Calculated properties

Compound; Symmetry; Method; Enthalpy of formation [eV atom⁻¹]
LiCeNp₂Se₄; P2/m, monoclinic; r2SCAN meta-GGA; -1.86
YAu₆Zn₆; P6/mmm, hexagonal; r2SCAN meta-GGA; -0.41
RbBeSbTe₃; P2₁/m, monoclinic; r2SCAN+rVV10; -0.52
Pd₁₂Cu₃Au; P4/mmm, tetragonal; r2SCAN meta-GGA; -0.06
Tl₃UPu₃Se₈; R3̄m, rhombohedral; r2SCAN+rVV10; -1.41
Ca₃Pd₂Ga₂; Pbcm, orthorhombic; r2SCAN meta-GGA; -0.74
C₁₉H₁₈OS; P1̄, triclinic; r2SCAN+rVV10; -0.07
C₁₀H₁₃BiI₂O₂; C2/c, monoclinic; r2SCAN+rVV10; -0.19
La₂SbTe; P4/mmm, tetragonal; r2SCAN+rVV10; -1.72
Mg₄In₇Bi; C2/m, monoclinic; r2SCAN meta-GGA; -0.06
MgSi; Cmcm, orthorhombic; r2SCAN meta-GGA; -0.01
Sr₃Ta₅O₁₅; P4/mbm, tetragonal; r2SCAN meta-GGA; -3.25
MgFe₆Al₆; Immm, orthorhombic; r2SCAN meta-GGA; -0.21
La₂Au₄InGa₃; P4̄m2, tetragonal; r2SCAN meta-GGA; -0.74
CuScS₂; R3m, rhombohedral; r2SCAN meta-GGA; -1.46
CaCu₂Al₂; P4/nmm, tetragonal; r2SCAN meta-GGA; -0.27
Ti₂Co₂IrPtAl₂; P4̄m2, tetragonal; r2SCAN meta-GGA; -0.89
YIn₈; I4/mmm, tetragonal; r2SCAN meta-GGA; -0.15
KPbCoCl₅; C2/c, monoclinic; r2SCAN+U+rVV10; -1.43
LaMgPd₂Al; P4/nmm, tetragonal; r2SCAN meta-GGA; -0.78
Ni2Pd3Pt; C2/m; r2SCAN meta-GGA; -0.04
La₃Ag₂In₂; C2/m, monoclinic; r2SCAN meta-GGA; -0.47
BaLaAu₂; P4/mmm, tetragonal; r2SCAN meta-GGA; -0.81
Rh2SnSi; P21/c; r2SCAN meta-GGA; -0.70